First-principles data

rev-vdW-DF2 predicts that C₃Pb₂Si₃Sn₂ (P3m1) has a density of states within about 0.2 eV of the Fermi level of 0.333 states/eV per atom.

PBE gives HfO₆W₂ (C2) (lattice parameters set to HfTi₂O₆ values) a density of states within about 0.2 eV of the Fermi level of 0.458 states/eV per atom.

PBE predicts that Fe₂Pd (P-6m2) has a density of states within about 0.2 eV of the Fermi level of 1.059 states/eV per atom, a spin polarisation near the Fermi level of -71.99 % and a largest spin moment on one atom of 2.916 μB.

PBE predicts that MnFe2 (Fmmm) (-4.5% biaxial strain in the (001) plane, other dimensions held) has a density of states within about 0.2 eV of the Fermi level of 1.063 states/eV per atom, a mean Fermi velocity of 3.347 10⁵ m/s, a spin polarisation near the Fermi level of 38.24 %, a largest spin moment on one atom of 2.072 μB, an energy relative to the unstrained cell of 85.93 meV/atom and a mean in-plane stress, positive in tension of -29.67 GPa.

vdW-DF predicts that HfVS4 (P-4m2) has a density of states within about 0.2 eV of the Fermi level of 0.558 states/eV per atom, a spin polarisation near the Fermi level of 81.51 % and a largest spin moment on one atom of 1.527 μB.

PBE predicts that AgNi (R-3m) (remark: doubtful) has a density of states within about 0.2 eV of the Fermi level of 1.044 states/eV per atom and a spin polarisation near the Fermi level of -44.34 %.

SCAN gives BaBiInSe₆Sr (F-43m) a density of states within about 0.2 eV of the Fermi level of 0.674 states/eV per atom.

PBE gives AlAsNi₂ (Pmc2₁) a density of states within about 0.2 eV of the Fermi level of 0.379 states/eV per atom.

PBE predicts that Hf₃N₄Zr (C2/m) ((010) in-plane biaxial strain of -2%) has a density of states within about 0.2 eV of the Fermi level of 0.310 states/eV per atom, an energy relative to the unstrained cell of 15.73 meV/atom and a mean in-plane stress, positive in tension of -10.82 GPa.

PBE gives CdInTeSe (P4/mmm) (+1.5% uniaxial strain along [110]) a density of states within about 0.2 eV of the Fermi level of 0.224 states/eV per atom and a mean Fermi velocity of 11.38 10⁵ m/s.

WC predicts that BiInNi₂O₆ (R3) has a density of states within about 0.2 eV of the Fermi level of 0.477 states/eV per atom.

PBE predicts that BaCa₃ (Fm-3m) (lattice parameters set to BaSr₃ values) (remark: doubtful) has a density of states within about 0.2 eV of the Fermi level of 1.745 states/eV per atom and a mean Fermi velocity of 2.514 10⁵ m/s.

PBE gives B1 hafnium monocarbide (under uniaxial strain of -1% in the [001] direction) a density of states within about 0.2 eV of the Fermi level of 0.141 states/eV per atom, an energy relative to the unstrained cell of 2.087 meV/atom and a uniaxial stress, positive in tension of -4.986 GPa.

PBE predicts that Al₂Sn (I4/mmm) (lattice parameters set to Al₂Pb values) (remark: doubtful) has a density of states within about 0.2 eV of the Fermi level of 0.493 states/eV per atom.

PBE gives La₂O₆RuSb (Fm-3m) a density of states within about 0.2 eV of the Fermi level of 0.247 states/eV per atom.

revTPSS gives AlCuPt₂ (P4/mmm) a density of states within about 0.2 eV of the Fermi level of 0.183 states/eV per atom and a mean Fermi velocity of 6.161 10⁵ m/s.

SCC-DFTB (tight binding) gives Ag (Fm-3m) (+2.4% uniaxial strain along [110]) (remark: doubtful: the differences between the cells may be largely numerical noise or rounding) a density of states within about 0.2 eV of the Fermi level of 0.340 states/eV per atom and a mean Fermi velocity of 11.66 10⁵ m/s.

PBEsol predicts that CrHfN₂ (P-6m2) has a density of states within about 0.2 eV of the Fermi level of 0.496 states/eV per atom, a mean Fermi velocity of 2.876 10⁵ m/s, a spin polarisation near the Fermi level of 35.30 % and a largest spin moment on one atom of 1.699 μB.

WC predicts that an isolated sheet of HfReS₂Se₂ has a density of states within about 0.2 eV of the Fermi level of 0.283 states/eV per atom.

SCAN gives rock salt scandium monosulfide ((001) in-plane biaxial strain of +2%) a density of states within about 0.2 eV of the Fermi level of 0.538 states/eV per atom, a mean Fermi velocity of 7.146 10⁵ m/s, an energy relative to the unstrained cell of 7.886 meV/atom and a mean in-plane stress, positive in tension of 4.848 GPa.

AM05 predicts that antiperovskite CSc₃Sn has a density of states within about 0.2 eV of the Fermi level of 0.484 states/eV per atom.

PBE predicts that NiPtV (Pmmm) ((001) in-plane biaxial strain of -1.5%) has a density of states within about 0.2 eV of the Fermi level of 0.763 states/eV per atom.

vdW-DF-cx predicts that MoRu (P-6m2) has a density of states within about 0.2 eV of the Fermi level of 0.898 states/eV per atom and a mean Fermi velocity of 5.100 10⁵ m/s.

PBEsol gives titanium(IV) sulfide (P4₂/nmc) a density of states within about 0.2 eV of the Fermi level of 0.089 states/eV per atom.

WC predicts that CoCuNi (Fmm2) has a density of states within about 0.2 eV of the Fermi level of 1.257 states/eV per atom, a mean Fermi velocity of 2.599 10⁵ m/s, a spin polarisation near the Fermi level of -71.35 % and a largest spin moment on one atom of 1.749 μB.

LDA predicts that Ge₂Te₅V₂ (P-3m1) (remark: doubtful) has a density of states within about 0.2 eV of the Fermi level of 0.871 states/eV per atom.

rev-vdW-DF2 gives iron(II) chloride (R-3m) (+1.5% (0001) biaxial strain, out-of-plane dimension fixed) a density of states within about 0.2 eV of the Fermi level of 0.874 states/eV per atom, a mean Fermi velocity of 1.380 10⁵ m/s, a spin polarisation near the Fermi level of -100 %, a largest spin moment on one atom of 3.506 μB, an energy relative to the unstrained cell of 2.106 meV/atom and a mean in-plane stress, positive in tension of 1.348 GPa. In the lab, unstrained FeCl2 (hexagonal, R-3m) shows an ordered moment of 4.4 μB (for Fe, neutron diffraction).

PBEsol predicts that Si₄Ti₃Zr (Pm) ((001) in-plane biaxial strain of +2.4%) has a density of states within about 0.2 eV of the Fermi level of 0.316 states/eV per atom, an energy relative to the unstrained cell of 14.74 meV/atom and a mean in-plane stress, positive in tension of 6.429 GPa.

rev-vdW-DF2 predicts that MoReTe₄ (P-6m2) has a density of states within about 0.2 eV of the Fermi level of 0.616 states/eV per atom and a spin polarisation near the Fermi level of 16.40 %.

r²SCAN predicts that ZnTe (P63/mmc) has a density of states within about 0.2 eV of the Fermi level of 0.234 states/eV per atom and a mean Fermi velocity of 5.481 10⁵ m/s.

SCAN predicts that BaSrMo2O6 (P4/mmm) (-2.4% biaxial strain in the (001) plane) has a density of states within about 0.2 eV of the Fermi level of 0.336 states/eV per atom.

LAK predicts that NaCl-type vanadium monohydride has a density of states within about 0.2 eV of the Fermi level of 0.761 states/eV per atom and a mean Fermi velocity of 2.663 10⁵ m/s.